DFT results

Compound	System	Functional	Remark	Intrinsic coercive field from the path's steepest slope (forward) [MV/cm]	Intrinsic coercive field from the path's steepest slope (backward) [MV/cm]
polar orthorhombic (Pca21) ZrO2 with Ce on 6.25% of the cation sites, with the dopants filling adjacent cation planes in turn, normal to the polar phase's c axis	stress-free, Zr30Ce2O64 cell, uniform polarization reversal through the tetragonal structure	GGA-PBEsol	the same calculation in r2SCAN+rVV10 missed its lab check; real films switch at far lower fields	7.9	8.0
noncentrosymmetric orthorhombic Pca2₁ polymorph of HfO2	(011) orientation, +2% biaxial strain, uniform P reversal, SA pathway (O across the cation planes) via Pbcm	r²SCAN	the same calculation in r2SCAN+rVV10 missed its lab check; real films switch at far lower fields	17.3	17.3
orthorhombic Pca21 ZrO2 in which Ce occupies 12.5% of the cation sites as a cluster of neighbouring dopants	Zr28Ce4O64 cell at zero stress, coherent polarization reversal in which polar layers become spacers and vice versa	r²SCAN	the same calculation in r2SCAN+rVV10 missed its lab check; real films switch at far lower fields	6.4	4.2
wurtzite GaN with 16.7% Sc on the cation sublattice, the Sc atoms occupying only every other basal plane	unstressed, Ga40Sc8N48 simulation cell, collective (uniform) polarization switching through a layered hexagonal intermediate structure	LDA	the same calculation in r2SCAN+rVV10 missed its lab check; real films switch at far lower fields	32.8	32.8
AlN (wurtzite, P6_3mc)	(0001) epitaxial film, biaxial strain of -3%, spatially uniform P reversal passing through hexagonal BN-like layers	GGA-PBEsol	the same calculation in r2SCAN+rVV10 missed its lab check; real films switch at far lower fields	50.2	50.3
w-AlN:In with In at 33.3% of cation sites	0% biaxially strained (0001) film, disorder represented by a single Al32In16N48 SQS, concerted polarization flip through the flat-layered hexagonal structure	r²SCAN	the same calculation in r2SCAN+rVV10 missed its lab check; real films switch at far lower fields	41.9	42.5
w-Al0.67Sc0.33N:La with La at 12.5% of cation sites	stress-free, one Al26Sc16La6N48 SQS, homogeneous ferroelectric reversal along the path through the layered-hexagonal nonpolar reference	r2SCAN+rVV10	this method missed its lab check; real films switch at far lower fields	20.9	23.6
polar orthorhombic (Pca21) Hf0.5Zr0.5O2 with Yb on 12.5% of the cation sites and compensating vacancies on 3.12% of the O sites	stress-free, one quasi-random Hf14Zr14Yb4O62 cell, uniform polarization reversal with oxygen crossing the cation planes, through Pbcm	r²SCAN	the same calculation in r2SCAN+rVV10 missed its lab check; real films switch at far lower fields	24.0	29.8
polar o-ZrO2 co-doped with cation-site Sc (6.25%) and anion-site F (3.12%)	stress-free cell, one SQS of composition Zr30Sc2O62F2, uniform +P to -P reversal, polar ↔ spacer layers	r2SCAN+rVV10	this method missed its lab check; another path to the same state is lower; real films switch at far lower fields	17.5	10.5
cation-deficient wurtzite Al0.75Sc0.25N with 2.08% of cation sites vacant to compensate Ge on 6.25% of cation sites	stress-free, one Al32Sc12Ge3N48 SQS, homogeneous ferroelectric reversal along the path through the layered-hexagonal nonpolar reference	r²SCAN	the same calculation in r2SCAN+rVV10 missed its lab check; real films switch at far lower fields	20.4	20.5
Hf0.5Zr0.5O2:Ti (Pca2₁, Ti on 6.25% of cation sites)	+2% biaxially strained (111) film, disorder represented by a single Hf15Zr15Ti2O64 SQS, concerted polarization flip via Pbcm as the oxygens pass between cations from one side of their plane to the other	r²SCAN	the same calculation in r2SCAN+rVV10 missed its lab check; real films switch at far lower fields	15.1	16.0
polar orthorhombic Hf0.5Zr0.5O2 (space group 29) with cation-site Dy at 12.5% and compensating O vacancies on 3.12% of the O sublattice	σ = 0, Hf14Zr14Dy4O62 SQS (one configuration), homogeneous P reversal through Pbcm, O anions traversing the metal planes	r²SCAN	the same calculation in r2SCAN+rVV10 missed its lab check; real films switch at far lower fields	22.3	30.1
Zn,O-codoped wurtzite GaN with 2.08% of the cation sites occupied by Zn and 2.08% of the anion sites by O	stress-free, one Ga47ZnN47O SQS, homogeneous ferroelectric reversal along the path through the layered-hexagonal nonpolar reference	GGA-PBEsol	the same calculation in r2SCAN+rVV10 missed its lab check; real films switch at far lower fields	38.6	38.5
wurtzite GaN co-doped with Zn (4.17% of cation sites) and Si (4.17% of cation sites)	stress-free, one Ga44Zn2Si2N48 SQS, homogeneous ferroelectric reversal along the path through the layered-hexagonal nonpolar reference	r²SCAN	the same calculation in r2SCAN+rVV10 missed its lab check; real films switch at far lower fields	40.2	40.7
polar Pca2₁ phase of Hf0.5Zr0.5O2 with 6.25 cat.% Gd and 6.25 cat.% Ta	stress-free cell, one SQS of composition Hf14Zr14Gd2Ta2O64, uniform +P to -P reversal, polar ↔ spacer layers	r²SCAN	the same calculation in r2SCAN+rVV10 missed its lab check; another path to the same state is lower; real films switch at far lower fields	10.7	11.4
ZrO2:Te (Pca2₁, Te on 12.5% of cation sites)	zero stress, one Zr28Te4O64 SQS supercell, coherent switching path through the t-phase	LDA	the same calculation in r2SCAN+rVV10 missed its lab check; the tetragonal structure is distorted; real films switch at far lower fields	27.2	19.8
polar orthorhombic ZrO2 (space group 29) with cation-site Al at 6.25% and compensating O vacancies on 1.56% of the O sublattice	+1% biaxially strained (111) film, disorder represented by a single Zr30Al2O63 SQS, concerted polarization flip via Pbcm as the oxygens pass between cations from one side of their plane to the other	GGA-PBEsol	the same calculation in r2SCAN+rVV10 missed its lab check; real films switch at far lower fields	15.6	14.0
polar orthorhombic Hf0.5Zr0.5O2 (space group 29) with cation-site Al at 6.25% and compensating O vacancies on 1.56% of the O sublattice	(001) film, -1% biaxial strain, Hf15Zr15Al2O63 SQS cell, homogeneous polarization switching via the tetragonal phase	GGA-PBEsol	the same calculation in r2SCAN+rVV10 missed its lab check; the tetragonal structure is distorted; real films switch at far lower fields	8.1	6.2
polar orthorhombic HfO2 (space group 29) with cation-site Al at 6.25% and compensating O vacancies on 1.56% of the O sublattice	(111) film with εxx = εyy = 0% in the film plane, one Hf30Al2O63 SQS supercell, homogeneous reversal, former spacer layers carrying the polarization afterwards and former polar layers acting as spacers	r²SCAN	the same calculation in r2SCAN+rVV10 missed its lab check; another path to the same state is lower; real films switch at far lower fields	10.2	6.8
Hf0.5Zr0.5O2:Ti (Pca2₁, Ti on 12.5% of cation sites)	zero stress, one Hf14Zr14Ti4O64 SQS supercell, coherent switching path through the t-phase	LDA	the same calculation in r2SCAN+rVV10 missed its lab check; the tetragonal structure is distorted; real films switch at far lower fields	10.1	14.7
Hf0.5Zr0.5O2:Ge (Pca2₁, Ge on 6.25% of cation sites)	+2% biaxially strained (111) film, disorder represented by a single Hf15Zr15Ge2O64 SQS, concerted polarization flip via Pbcm as the oxygens pass between cations from one side of their plane to the other	LDA	the same calculation in r2SCAN+rVV10 missed its lab check; real films switch at far lower fields	20.9	18.6
Ge-doped polar orthorhombic (Pca2_1) ZrO2 with Ge on 6.25% of the cation sites and uncompensated vacancies on 3.12% of the O sites	σ = 0, Zr30Ge2O62 SQS (one configuration), homogeneous P reversal through Pbcm, O anions traversing the metal planes	GGA-PBEsol	the same calculation in r2SCAN+rVV10 missed its lab check; real films switch at far lower fields	12.8	12.9
polar orthorhombic (Pca21) Hf0.5Zr0.5O2 with Ca on 3.12% of the cation sites and compensating vacancies on 1.56% of the O sites	(001) film at +2% biaxial strain, one quasi-random Zr16Hf15CaO63 cell, uniform polarization reversal with the polar and spacer layers swapping roles	r²SCAN	the same calculation in r2SCAN+rVV10 missed its lab check; real films switch at far lower fields	25.0	25.3
polar orthorhombic (Pca21) Hf0.5Zr0.5O2 with La on 6.25% of the cation sites and compensating vacancies on 1.56% of the O sites	(111) film at 0% biaxial strain, one quasi-random Hf15Zr15La2O63 cell, uniform polarization reversal through the tetragonal structure	r²SCAN	the same calculation in r2SCAN+rVV10 missed its lab check; the tetragonal structure is distorted; real films switch at far lower fields	17.4	10.2
w-ZnO:Cd with Cd at 33.3% of cation sites	stress-free, one Zn32Cd16O48 SQS, homogeneous ferroelectric reversal along the path through the layered-hexagonal nonpolar reference	r²SCAN	the same calculation in r2SCAN+rVV10 missed its lab check; real films switch at far lower fields	15.0	15.3
polar orthorhombic (Pca21) HfO2 with Mn on 3.12% of the cation sites and compensating vacancies on 1.56% of the O sites	stress-free, one quasi-random Hf31MnO63 cell, uniform polarization reversal with the polar and spacer layers swapping roles	LDA	the same calculation in r2SCAN+rVV10 missed its lab check; another path to the same state is lower; real films switch at far lower fields	22.5	20.6
Pca21-phase ZrO2 with Si on 6.25% of cation sites, the Si dopants taking adjacent cation planes normal to the polar phase's c axis in succession	stress: 0, cell: Zr30Si2O64, polarization switching: homogeneous, path: via tetragonal	GGA-PBEsol	the same calculation in r2SCAN+rVV10 missed its lab check; real films switch at far lower fields	27.0	13.7
polar orthorhombic (Pca21) HfO2 with Gd on 3.12% of the cation sites and Nb on 3.12% of the cation sites	stress-free, one quasi-random Hf30GdNbO64 cell, uniform polarization reversal with oxygen crossing the cation planes, through Pbcm	r²SCAN	the same calculation in r2SCAN+rVV10 missed its lab check; real films switch at far lower fields	19.0	19.4
ZrO2:Ge (Pca2₁, Ge on 9.38% of cation sites)	stress-free cell, one SQS of composition Zr29Ge3O64, uniform +P to -P reversal, polar ↔ spacer layers	r2SCAN+rVV10	this method missed its lab check; the polar phase is strongly distorted; the path passes a structure below both polar states; real films switch at far lower fields	5.7	6.2
polar orthorhombic (Pca21) Hf0.5Zr0.5O2 with Al on 6.25% of the cation sites, Ge on 3.12% of the cation sites and compensating vacancies on 1.56% of the O sites	stress-free, one quasi-random Zr15Hf14Al2GeO63 cell, uniform polarization reversal with the polar and spacer layers swapping roles	LDA	the same calculation in r2SCAN+rVV10 missed its lab check; real films switch at far lower fields	6.3	3.5
w-Al0.75Sc0.25N:Ga with Ga at 25% of cation sites	stress-free, one Al24Sc12Ga12N48 SQS, homogeneous ferroelectric reversal along the path through the layered-hexagonal nonpolar reference	LDA	the same calculation in r2SCAN+rVV10 missed its lab check; real films switch at far lower fields	18.6	18.4
wurtzite ZnO	(0001) film at -1% biaxial strain, uniform polarization reversal through the layered hexagonal structure	r²SCAN	the same calculation in r2SCAN+rVV10 missed its lab check; real films switch at far lower fields	34.1	34.1